Relaxed structures from a DFT study of Nb on Si's site at the C core of the 90° Shockley partial in SiC (F-43m)

They can include metastable forms and reference structures, such as a clean host or a free molecule. Learned potentials proposed many of the starting structures, and made any amorphous part.

The defect in the dipole's cell (C288NbSi287, net moment 1 μB), relaxed in r2SCAN:
576
Lattice="15.0888 -15.1411 0.0158 16.9147 15.1411 -0.0209 0 0 12.3218" pbc="T T T"
C 15.709 -12.928 0.016
Si 17.459 -12.286 0.016
C 12.054 -10.413 0.017
C 17.394 -10.399 0.01
Si 13.836 -9.778 0.014
C 8.441 -7.874 0.017
C 13.823 -7.883 0.009
Si 15.607 -7.255 0.007
Si 10.241 -7.237 0.007
C 15.644 -5.364 0.005
Si 22.69 -4.798 0.015
Si 6.602 -4.692 0.014
Si 12.091 -4.714 0.003
C 22.729 -2.919 0.011
C 6.527 -2.802 0.009
C 12.195 -2.822 0.001
Si 2.881 -2.197 0.014
Si 14.033 -2.197 0.002
C 2.626 -0.309 0.034
C 14.293 -0.314 0.002
Si 0.824 0.321 0.006
Si 6.054 0.361 0.019
C 16.277 2.211 -0.004
C 27.263 2.172 0.001
Si 29.043 2.832 0.001
Si 12.824 2.899 -0.002
C 18.153 4.732 -0.001
C 23.547 4.683 0.026
C 12.867 4.765 0.003
Si 25.348 5.342 0.004
Si 14.63 5.378 0.001
Si 19.95 5.354 0.004
C 9.34 7.24 -0.007
C 14.637 7.256 0.004
C 19.968 7.252 0.003
Si 11.104 7.85 0.014
Si 16.403 7.884 -0.003
Si 21.757 7.888 0.008
C 11.08 9.713 0.038
C 16.368 9.768 -0.007
C 21.733 9.79 -0.001
Si 12.827 10.352 -0.002
Si 18.132 10.406 -0.006
C 18.038 12.294 -0.014
Si 14.469 12.903 -0.011
Si 24.486 -2.346 0.136
Si 10.915 0.502 0.138
Si 23.538 2.756 0.056
C 24.97 -0.533 0.509
C 26.426 -0.513 1.138
Si 8.815 0.506 1.167
C 20.031 -10.368 1.531
C 16.491 -7.886 1.547
C 21.775 -7.884 1.536
Si 18.261 -7.253 1.544
Si 23.545 -7.296 1.546
C 12.967 -5.35 1.549
C 18.29 -5.371 1.542
Si 20.064 -4.757 1.542
Si 9.368 -4.658 1.51
Si 14.772 -4.729 1.546
C 20.145 -2.872 1.536
C 14.879 -2.836 1.547
C 9.411 -2.73 1.45
Si 21.918 -2.277 1.546
Si 26.938 -2.333 1.518
Si 11.339 -2.15 1.527
Si 16.695 -2.204 1.537
C 22.157 -0.386 1.485
C 16.935 -0.318 1.524
Si 18.76 0.31 1.495
Si 30.205 0.305 1.527
C 3.262 2.228 1.538
C 13.647 2.22 1.539
C 18.959 2.198 1.525
C 8.45 2.32 1.467
Si 15.425 2.85 1.538
Si 20.793 2.803 1.53
Si 4.983 2.903 1.519
Si 10.201 2.947 1.524
C 15.495 4.737 1.54
C 20.846 4.708 1.541
C 26.238 4.685 1.536
C 10.22 4.796 1.536
Si 6.697 5.4 1.507
Si 11.99 5.382 1.542
Si 17.276 5.367 1.539
C 17.292 7.257 1.54
Si 13.748 7.874 1.545
Si 19.073 7.89 1.541
C 13.714 9.754 1.544
C 19.044 9.786 1.538
Si 15.471 10.385 1.532
Si 20.823 10.431 1.538
C 15.385 12.262 1.517
Si 17.121 12.925 1.524
C 16.914 14.816 1.514
C 13.048 -12.941 1.557
Si 14.813 -12.297 1.559
C 14.738 -10.407 1.554
Si 11.132 -9.8 1.558
Si 16.506 -9.773 1.551
C 11.131 -7.882 1.55
Si 12.93 -7.252 1.551
Si 7.545 -7.226 1.561
C 23.538 -5.45 1.552
C 7.551 -5.294 1.55
Si 25.286 -4.841 1.613
C 3.829 -2.813 1.559
Si 5.613 -2.143 1.571
C 5.341 -0.256 1.616
C 11.757 -0.298 1.589
Si 3.486 0.342 1.568
Si 13.5 0.329 1.558
C 24.378 2.102 1.644
Si 26.252 2.751 1.553
Si 22.654 5.328 1.567
C 11.989 7.245 1.552
C 22.668 7.253 1.55
C 25.244 -2.998 1.69
Si 23.91 0.224 1.837
C 9.093 -0.275 2.894
Nb 27.414 0.165 2.867
Si 8.603 -2.102 3.023
Si 21.337 0.268 3.015
Si 7.579 2.948 3.015
C 7.581 4.802 3.042
C 15.715 -12.93 3.096
Si 17.465 -12.288 3.097
C 12.056 -10.413 3.096
C 17.396 -10.404 3.09
Si 13.836 -9.779 3.093
Si 19.15 -9.762 3.082
C 8.441 -7.877 3.099
C 13.826 -7.883 3.089
C 19.132 -7.889 3.082
Si 15.609 -7.255 3.087
Si 20.895 -7.275 3.078
Si 10.237 -7.227 3.087
C 15.646 -5.365 3.084
C 20.904 -5.417 3.081
C 10.257 -5.299 3.073
Si 22.669 -4.846 3.086
Si 12.081 -4.702 3.088
Si 17.431 -4.735 3.082
Si 6.654 -4.635 3.096
C 22.678 -3.019 3.082
C 27.854 -2.858 3.09
C 12.165 -2.804 3.096
C 17.534 -2.848 3.078
C 6.649 -2.667 3.095
Si 2.873 -2.199 3.093
Si 14.024 -2.19 3.09
Si 19.324 -2.224 3.074
C 29.466 -0.406 3.061
C 2.632 -0.308 3.093
C 14.296 -0.307 3.11
C 19.544 -0.336 3.054
Si 0.832 0.318 3.081
Si 10.865 0.348 3.091
Si 16.103 0.324 3.083
C 11.015 2.238 3.059
C 16.284 2.212 3.075
C 21.656 2.156 3.093
C 27.206 2.264 3.086
C 5.824 2.352 3.071
Si 18.086 2.84 3.07
Si 29.022 2.819 3.07
Si 12.79 2.855 3.074
C 12.847 4.736 3.081
C 18.159 4.734 3.076
C 23.546 4.679 3.127
Si 25.35 5.336 3.092
Si 9.344 5.401 3.072
Si 14.619 5.364 3.079
Si 19.957 5.358 3.081
C 14.63 7.246 3.082
C 9.34 7.255 3.079
C 19.978 7.264 3.08
Si 11.109 7.851 3.097
Si 16.399 7.879 3.08
Si 21.772 7.906 3.086
C 11.092 9.708 3.12
C 16.364 9.765 3.077
C 21.764 9.83 3.078
Si 12.826 10.373 3.085
Si 18.128 10.404 3.076
C 18.032 12.293 3.07
Si 14.523 12.887 3.067
Si 6.017 0.502 3.218
Si 23.531 2.753 3.181
Si 24.361 -2.345 3.255
C 23.857 -0.511 3.72
Si 8.109 0.511 4.252
C 22.308 -0.501 4.397
C 13.04 -12.942 4.633
Si 14.81 -12.301 4.635
C 14.736 -10.409 4.634
C 20.031 -10.364 4.631
Si 11.148 -9.775 4.636
Si 16.505 -9.774 4.63
C 11.14 -7.867 4.627
C 16.489 -7.887 4.627
C 21.779 -7.88 4.619
Si 18.259 -7.255 4.622
Si 23.548 -7.283 4.634
Si 7.543 -7.226 4.64
Si 12.936 -7.246 4.627
C 18.288 -5.376 4.622
C 23.546 -5.428 4.639
C 7.55 -5.297 4.636
C 12.972 -5.35 4.623
Si 20.061 -4.767 4.62
Si 9.365 -4.66 4.625
Si 14.775 -4.729 4.624
C 20.137 -2.893 4.616
C 3.812 -2.832 4.628
C 14.885 -2.84 4.623
C 9.404 -2.732 4.621
Si 21.909 -2.328 4.604
Si 16.697 -2.204 4.618
Si 5.579 -2.144 4.632
C 16.936 -0.319 4.618
Si 13.436 0.341 4.646
Si 18.738 0.315 4.598
Si 30.205 0.304 4.606
C 3.255 2.228 4.627
C 13.636 2.222 4.619
C 18.947 2.205 4.614
C 8.44 2.322 4.55
Si 15.422 2.847 4.614
Si 20.773 2.82 4.617
Si 26.32 2.837 4.649
Si 4.98 2.909 4.623
Si 10.195 2.902 4.597
C 15.493 4.735 4.618
C 20.839 4.721 4.625
C 26.271 4.736 4.639
C 10.217 4.768 4.607
Si 22.647 5.342 4.648
Si 6.7 5.4 4.593
Si 11.984 5.372 4.623
Si 17.275 5.364 4.617
C 11.988 7.239 4.633
C 17.291 7.253 4.619
C 22.665 7.26 4.631
Si 13.747 7.871 4.622
Si 19.071 7.885 4.62
C 13.716 9.75 4.621
C 19.04 9.778 4.616
Si 15.472 10.386 4.623
Si 20.818 10.422 4.617
C 15.389 12.264 4.621
Si 17.125 12.927 4.615
C 16.931 14.821 4.615
Si 25.302 -4.825 4.677
C 25.281 -2.972 4.73
Si 26.965 -2.276 4.653
Si 11.296 -2.152 4.651
C 26.734 -0.4 4.671
C 5.168 -0.282 4.685
C 11.575 -0.268 4.694
Si 3.424 0.334 4.653
C 24.548 2.147 4.747
Si 24.978 0.271 4.969
C 7.828 -0.283 5.962
Si 21.507 0.262 6.04
Si 19.335 -2.221 6.147
Si 8.322 -2.136 6.095
C 19.629 -0.338 6.096
C 29.378 -0.341 6.149
Si 16.091 0.323 6.149
Si 27.585 0.283 6.136
C 21.685 2.16 6.135
C 5.875 2.256 6.147
Si 7.589 2.934 6.103
C 7.58 4.79 6.127
Si 9.345 5.387 6.146
C 15.713 -12.927 6.18
Si 17.461 -12.284 6.178
C 12.055 -10.41 6.177
C 17.397 -10.397 6.171
Si 13.838 -9.776 6.175
Si 19.149 -9.743 6.164
C 8.44 -7.869 6.184
C 13.824 -7.881 6.17
C 19.138 -7.869 6.163
Si 15.609 -7.254 6.168
Si 20.907 -7.255 6.16
Si 10.241 -7.235 6.168
C 15.645 -5.363 6.166
C 20.928 -5.381 6.163
C 10.272 -5.324 6.153
Si 22.701 -4.787 6.178
Si 6.602 -4.692 6.175
Si 12.091 -4.713 6.163
Si 17.432 -4.734 6.162
C 22.754 -2.901 6.178
C 27.854 -2.92 6.175
C 6.527 -2.801 6.17
C 12.195 -2.822 6.161
C 17.537 -2.845 6.158
Si 2.883 -2.197 6.18
Si 14.033 -2.196 6.162
C 2.633 -0.309 6.206
C 14.293 -0.313 6.163
Si 0.834 0.322 6.185
Si 6.054 0.362 6.181
C 16.277 2.211 6.156
C 27.266 2.174 6.178
C 11.072 2.347 6.152
Si 18.078 2.842 6.152
Si 23.536 2.763 6.228
Si 29.046 2.835 6.162
Si 12.824 2.899 6.158
C 18.153 4.733 6.159
C 23.546 4.689 6.191
C 12.867 4.765 6.163
Si 25.347 5.348 6.174
Si 14.629 5.379 6.16
Si 19.95 5.355 6.164
C 9.341 7.242 6.154
C 14.637 7.257 6.162
C 19.968 7.253 6.163
Si 11.105 7.852 6.176
Si 16.404 7.883 6.162
Si 21.757 7.889 6.169
C 11.084 9.715 6.201
C 16.369 9.767 6.162
C 21.733 9.79 6.16
Si 12.831 10.353 6.166
Si 18.133 10.405 6.159
C 18.04 12.294 6.157
Si 14.481 12.904 6.152
Si 24.523 -2.321 6.326
Si 10.915 0.502 6.299
C 25.051 -0.498 6.781
Si 8.816 0.506 7.328
C 26.582 -0.49 7.502
C 9.412 -2.73 7.611
C 22.159 -0.381 7.638
C 8.45 2.319 7.627
C 13.055 -12.934 7.717
Si 14.817 -12.294 7.718
C 14.739 -10.405 7.714
C 20.032 -10.367 7.693
Si 11.131 -9.8 7.718
Si 16.507 -9.771 7.711
C 11.13 -7.883 7.711
C 16.491 -7.884 7.707
C 21.777 -7.883 7.697
Si 12.93 -7.252 7.711
Si 18.262 -7.251 7.704
Si 23.547 -7.295 7.707
Si 7.543 -7.223 7.724
C 12.966 -5.351 7.709
C 18.291 -5.37 7.702
C 23.543 -5.447 7.714
C 7.55 -5.292 7.712
Si 20.066 -4.755 7.702
Si 9.368 -4.658 7.672
Si 14.772 -4.729 7.707
C 20.146 -2.87 7.695
C 3.83 -2.814 7.723
C 14.878 -2.836 7.707
Si 21.919 -2.272 7.705
Si 26.966 -2.327 7.718
Si 16.694 -2.204 7.697
Si 5.615 -2.143 7.734
Si 11.339 -2.15 7.688
C 11.757 -0.298 7.75
C 16.933 -0.318 7.684
Si 3.49 0.344 7.735
Si 13.5 0.329 7.718
Si 18.757 0.311 7.654
Si 30.187 0.312 7.691
C 3.264 2.229 7.7
C 13.647 2.22 7.7
C 18.957 2.199 7.686
Si 26.265 2.739 7.718
Si 20.79 2.805 7.691
Si 4.985 2.904 7.68
Si 10.201 2.947 7.685
Si 15.424 2.85 7.699
C 15.495 4.737 7.7
C 20.845 4.71 7.703
C 26.24 4.676 7.705
C 10.221 4.795 7.697
Si 22.651 5.333 7.728
Si 6.698 5.401 7.668
Si 11.99 5.38 7.702
Si 17.275 5.366 7.7
C 11.99 7.243 7.713
C 17.293 7.256 7.702
C 22.667 7.256 7.712
Si 13.749 7.871 7.705
Si 19.073 7.889 7.703
C 13.717 9.747 7.708
C 19.045 9.785 7.701
Si 15.467 10.392 7.7
Si 20.824 10.431 7.7
C 15.377 12.278 7.693
Si 17.116 12.928 7.693
C 16.898 14.82 7.693
Si 25.293 -4.841 7.779
C 5.344 -0.256 7.78
C 24.377 2.113 7.815
C 25.265 -2.998 7.866
Si 23.903 0.237 8.023
C 9.094 -0.276 9.055
Si 27.397 0.271 9.117
Si 19.15 -9.761 9.243
C 13.823 -7.886 9.25
C 19.131 -7.889 9.243
Si 15.607 -7.256 9.247
Si 20.895 -7.276 9.239
Si 10.236 -7.228 9.248
C 15.645 -5.366 9.245
C 20.901 -5.419 9.242
C 10.257 -5.3 9.234
Si 22.667 -4.849 9.246
Si 12.081 -4.703 9.249
Si 17.43 -4.736 9.242
C 22.671 -3.023 9.24
C 17.531 -2.849 9.237
Si 19.32 -2.225 9.232
Si 8.603 -2.102 9.184
C 19.54 -0.336 9.212
C 29.279 -0.335 9.185
Si 0.827 0.322 9.243
Si 16.102 0.323 9.244
Si 21.332 0.267 9.171
C 11.016 2.238 9.22
C 16.284 2.212 9.236
C 27.242 2.169 9.227
C 5.824 2.352 9.232
Si 18.085 2.84 9.232
Si 29.033 2.821 9.228
Si 7.58 2.947 9.177
Si 12.79 2.855 9.235
C 12.847 4.735 9.242
C 18.159 4.733 9.238
C 7.581 4.801 9.203
Si 9.343 5.398 9.232
Si 14.619 5.362 9.241
Si 19.956 5.357 9.242
C 14.63 7.243 9.243
C 9.339 7.251 9.24
C 19.978 7.263 9.242
Si 16.398 7.88 9.241
Si 21.772 7.906 9.248
C 16.363 9.768 9.24
C 21.765 9.83 9.24
Si 18.128 10.405 9.238
C 18.03 12.293 9.232
Si 14.467 12.916 9.222
C 15.717 -12.927 9.258
Si 17.466 -12.287 9.259
C 12.05 -10.42 9.255
C 17.396 -10.403 9.251
Si 13.834 -9.782 9.253
C 8.44 -7.878 9.26
Si 6.654 -4.634 9.258
C 27.849 -2.905 9.261
C 12.165 -2.804 9.257
C 6.65 -2.667 9.256
Si 2.871 -2.199 9.256
Si 14.024 -2.19 9.25
C 2.629 -0.308 9.256
C 14.296 -0.307 9.271
Si 10.866 0.347 9.252
C 21.654 2.156 9.253
Si 23.527 2.764 9.34
C 23.542 4.687 9.289
Si 25.349 5.336 9.25
Si 11.108 7.845 9.258
C 11.092 9.696 9.283
Si 12.828 10.356 9.252
Si 24.351 -2.35 9.41
Si 6.02 0.502 9.38
C 23.826 -0.516 9.852
Si 8.11 0.511 10.414
C 22.296 -0.508 10.554
C 26.713 -0.379 10.676
Si 30.15 0.308 10.747
C 8.44 2.321 10.712
C 13.038 -12.939 10.792
Si 14.809 -12.301 10.795
C 14.734 -10.41 10.794
C 20.03 -10.364 10.792
Si 11.148 -9.779 10.795
Si 16.503 -9.775 10.791
C 11.139 -7.871 10.788
C 16.487 -7.889 10.788
C 21.777 -7.882 10.78
Si 18.257 -7.257 10.783
Si 23.546 -7.287 10.794
Si 7.543 -7.226 10.8
Si 12.935 -7.248 10.789
C 12.971 -5.351 10.784
C 18.284 -5.378 10.783
C 23.541 -5.433 10.799
C 7.55 -5.297 10.796
Si 20.056 -4.771 10.779
Si 25.298 -4.831 10.834
Si 9.366 -4.661 10.786
Si 14.775 -4.73 10.785
C 20.128 -2.896 10.774
C 3.812 -2.833 10.788
C 14.884 -2.841 10.784
C 9.404 -2.733 10.782
Si 21.896 -2.336 10.76
Si 26.953 -2.271 10.782
Si 11.296 -2.152 10.813
Si 16.696 -2.205 10.779
Si 5.579 -2.144 10.793
C 5.169 -0.282 10.845
C 16.936 -0.319 10.779
Si 3.426 0.335 10.812
Si 13.436 0.34 10.807
Si 18.738 0.313 10.76
C 3.256 2.228 10.788
C 13.636 2.222 10.78
C 18.946 2.203 10.775
Si 15.422 2.846 10.776
Si 20.772 2.818 10.778
Si 26.333 2.814 10.795
Si 4.98 2.909 10.784
Si 10.195 2.902 10.758
C 15.493 4.734 10.78
C 20.838 4.719 10.787
C 26.275 4.718 10.784
C 10.216 4.767 10.768
Si 22.645 5.343 10.809
Si 6.699 5.399 10.754
Si 11.984 5.369 10.784
Si 17.275 5.362 10.778
C 11.988 7.235 10.795
C 17.291 7.252 10.779
C 22.664 7.261 10.793
Si 13.749 7.865 10.785
Si 19.072 7.884 10.781
C 13.718 9.739 10.784
C 19.041 9.777 10.776
Si 15.465 10.394 10.777
Si 20.818 10.421 10.778
C 15.371 12.285 10.768
Si 17.113 12.93 10.769
C 16.889 14.822 10.756
C 25.271 -2.98 10.883
C 11.576 -0.268 10.855
C 24.55 2.143 10.89
Si 24.955 0.254 11.064
C 7.829 -0.283 12.124
Si 21.507 0.256 12.203
Si 27.542 0.28 12.191
Si 19.147 -9.745 12.325
C 19.135 -7.873 12.324
Si 20.903 -7.26 12.32
C 20.92 -5.389 12.324
C 10.272 -5.325 12.314
Si 17.431 -4.736 12.323
C 27.844 -2.92 12.317
C 17.536 -2.846 12.32
Si 19.333 -2.223 12.309
Si 8.322 -2.136 12.256
C 19.63 -0.341 12.258
C 29.344 -0.341 12.309
Si 16.092 0.323 12.311
C 21.686 2.155 12.293
C 5.875 2.256 12.308
C 11.072 2.347 12.314
Si 18.079 2.841 12.314
Si 7.589 2.934 12.264
C 7.579 4.789 12.288
Si 9.344 5.386 12.307
